MoRu2 (P63/mmc, hexagonal) by r2SCAN-L -> density of states N(E) averaged over approximately EF ± 0.2 eV 0.963 states/eV per atom
Mg2Cd2ZnSe5 (Imm2, orthorhombic) by r2SCAN+rVV10 -> computed bandgap energy 1.84 eV
GeSiC2 (P-6m2, hexagonal), +1% axial strain along [11-20] at fixed cross-section by rev-vdW-DF2 (remark: without LO-TO splitting) -> top zone-centre optical mode 897 cm⁻¹
Ni3S (Cmcm, orthorhombic) by GGA-PBEsol -> density of states N(E) averaged over approximately EF ± 0.2 eV 0.926 states/eV per atom, G_VRH 60.52 GPa, VRH Young's modulus 161.8 GPa, isotropic Poisson ratio (VRH) 0.337, speed of sound (longitudinal, polycrystalline) 5.659 km/s, aggregate shear-wave velocity VS 2.806 km/s
AlGeO3 (P-31m, trigonal), P = 10 GPa by LAK -> V/N 11.2 Å³/atom
ZrAl2Ge (I4/mmm, tetragonal) by GGA-PBEsol -> ρ(300 K) 25.2 μΩ-cm
TaV3Zn2C2 (P3m1, trigonal) by MACE-MPA-0 (machine-learned potential) -> V/N 12.9 Å³/atom
Mg5Co (P4/mmm, tetragonal) by GGA-PBEsol -> incompressibility 48 GPa
SnGe4 (R3m, rhombohedral), -1.6% axial strain in the [0001] direction by HSE -> V/N 25.0 Å³/atom
AgInSn (I4mm, tetragonal) by BEEF-vdW -> computed bandgap energy 0.00 eV
Zr2Co2Ag (Immm, orthorhombic), biaxially strained by +1.5% in the (001) plane by r²SCAN -> longest Ag bond length in the first coordination shell 2.680 Å, strain along the (001) plane normal -1.551 %
CsMg2Hg2As3 (Pmmm, orthorhombic) by HSEsol -> computed bandgap energy 0.55 eV
Cu2GaAsSe4 (I-42m, tetragonal) by PET-OMat-S (machine-learned potential) (remark: doubtful: the cell is unstable against strain in DFT) -> G_VRH 5.75 GPa, VRH Young's modulus 16.71 GPa, C11 78.50 GPa, C12 53.41 GPa, C13 49.37 GPa, C33 65.90 GPa
CsK2Cl3 (P-3m1, trigonal) by HSE -> E_f -2.06 eV per atom
Y5Ge (C2/m, monoclinic) by HSE -> computed bandgap energy 0.00 eV
MgZn5S2Se4 (Cm, monoclinic), -1.5% axial strain along [001] at fixed cross-section by r²SCAN -> computed min. direct gap 2.255 eV
TaTi2SiC4 (P3m1, trigonal), -0.8% axial strain in the [0001] direction by r²SCAN -> lattice constant a 3.292 Å, length of lattice vector c 10.79 Å, density 5.785 g/cm^3, mean nearest-neighbor separation 1.978 Å, minimum distance from Si to its nearest neighbors 1.872 Å, longest Si bond length in the first coordination shell 1.995 Å
RbTaF6 (Fm-3m) by HSE -> computed bandgap energy 8.72 eV
HfZrS3Te (Cm, monoclinic), biaxially strained by -0.75% in the (100) plane by vdW-DF-C09 -> density of states N(E) averaged over approximately EF ± 0.2 eV 0.118 states/eV per atom
orthorhombic potassium cyanide (Pmmn, orthorhombic), +2.25% shear deformation between [001] and [100] by r2SCAN+D3(BJ) -> ε(0) 4.2; vs expt.: unstrained KCN (Fm-3m): static permittivity = 6.15 (298 K, at 2 MHz)
TiVCo2Sb2 (P-4m2, tetragonal) by BLYP -> net spin moment 0.17 μB/atom
Sr2Ag2SeTeF2 (P4mm, tetragonal) by GGA-PBEsol -> electron effective mass m* 0.23 m0
ZrS2 (R-3m), +3% biaxial strain in the (0001) plane by vdW-DF2 -> V/N 26.3 Å³/atom
Bi4SSe5 (C2/m, monoclinic) by r²SCAN (remark: doubtful) -> mh* (harmonic average over directions) 0.614 m0